First-principles data

## anatase TiO2, Cr_i, in the lowest-energy configuration along its migration path
r2SCAN results
remark: a rival form or path lies close; not checked against measurements
relaxation volume in charge state +3 with the Fermi level at the valence band maximum: 11.6 Å^3
relaxation volume in charge state +3 with the Fermi level at the conduction band minimum: 9.9 Å^3

## [Ce(C10H12N2O8)(H2O)2]⁻ in aqueous solution, dodecahedral, doublet, ligand bound by 2 amine N and 4 carboxyl O; ligand, in any protonation state: ethylenediaminetetraacetate
B3LYP-D4/C-PCM with 12 explicit outer waters results
mean length of the Ce–O bonds to the ligand's carboxyl donors: 2.464 Å
average bond distance between Ce and the amine N of the ligand: 2.780 Å
d_avg(Ce–OH₂): 2.603 Å
no. of H-bonds donated to outer H₂O: 3
no. of H-bonds accepted from outer H₂O: 11

## HCHO(ads) → HCO(ads) + H(ads) on Mo(110) at a CO precoverage of 12.5 nm⁻², slab area 1.12 × 10⁻¹⁴ cm² per cell
r2SCAN+rVV10//rev-vdW-DF2 results
remark: the same calculation in rev-vdW-DF2 missed its lab check on clean surfaces' barriers; the barrier may be too high, as the path starts above the reactants' lowest state
energy barrier for the surface reaction from the adsorbed initial state: 0.58 eV
Ea of the reverse step, with the products adsorbed apart as the reference: 1.16 eV
ΔΔE_TS (covered − clean, each vs. gas phase): 1.32 eV

## monoclinic ZrO2 (P21/c), La on Zr's site next to Sc on Zr's site, charge -1, spin 1/2, about C1 symmetry, nucleus: O with 1 Sc at 2.04 Å, 1 Zr at 2.09 Å, 1 O at 2.12 Å and 1 La at 2.37 Å, with the most spin
HSE06 results
remark: this charge is never the stable one
atomic p spin population ρp (PAW sphere): 0.420 electrons

## antipolar orthorhombic ZrO2 (Pbca) with 3.12% of the cations replaced by Al and 1.56% of the anions by Cl, cell and ions relaxed to zero stress, single Zr31AlO63Cl SQS cell
LDA results
remark: not checked against measurements
pseudocubic lattice parameter, shortest axis: 4.984 Å
intermediate axis length of the pseudocubic unit cell: 5.033 Å
longest edge of the pseudocubic cell: 5.223 Å

## Al2O3/cation-terminated In0.5Ga0.5As(001), O atom (bonded to 2 Al at 1.71 to 2.11 Å and 1 Ga at 1.85 Å; 1.5 Å from the defect's centre; 0.9 Å into the amorphous Al2O3 from the interface) at an O vacancy (charge +2; at the interface) in a stack
HSE06 ΔSCF results
remark: atoms' shifts narrowly missed their lab check; one small model of the interface; the alloy is an ordered stand-in
defect-induced shift in the O 1s binding energy of the same atom: 0.66 eV

## α-quartz GeO2 (No. 152), La interstitial migration, path: the lowest for long-range travel along one line, charge +3
PBEsol results
remark: a rival form or path lies close; depends on the cell's size; not checked against measurements
migration volume (positive if pressure raises the barrier): -2.8 Å^3
rate of change of the diffusion barrier with equibiaxial tensile strain in the (001) plane: -8 meV/%
minimum strain derivative of the migration barrier over orientations, uniaxial stress along [100] (tensile strain positive): -97 meV/%
max. dE_m/dε over orientations (uniaxial stress ∥ [100], tensile ε > 0): 45 meV/%

## fivefold-coordinated site on GaF3(01-12), ligand transfer F* + BBr3 → Br* + BFBr2, which hands Br to a top Ga atom (originally bonded to 5 F), periodic surface cell, 2.01 nm² in area
transition-state theory on rev-vdW-DF2//r2SCAN+rVV10 results
remark: r2SCAN+rVV10 missed its lab check on barriers; a lower path may exist; the products lie above the transition state; the saddle may be that of another motion
base-10 logarithm of the forward rate constant in s⁻¹ at 150 °C, with the adsorbed state as the initial state: 11.5
base-10 logarithm of the forward rate constant in s⁻¹ at 250 °C, with the adsorbed state as the initial state: 11.8
base-10 logarithm of the forward rate constant in s⁻¹ at 350 °C, with the adsorbed state as the initial state: 12.0